monoclinic O13Sr2Ti6 (space group C2/m, #12) by HSE06 => maximum absolute local magnetic moment on Ti (atomic-sphere integration) 0.48 μ_B
monoclinic Au2SeY6 (space group P2_1/c, #14) by r2SCAN => EFG V_zz (Se) -2.11 ×10²¹ V/m², EFG asymmetry (Se) 0.86
orthorhombic CaPd (space group Pnma, #62) by r2SCAN => absolute value of the nuclear quadrupole coupling constant of palladium 72.7 MHz, Pd NQR frequency ν_NQR (highest line) 20.6 MHz
monoclinic Ba2CuF14Fe2Mg (space group C2/c, #15) by r2SCAN+U => energy above hull (E_hull) 22 meV atom⁻¹, mass density 4.69 g/cm³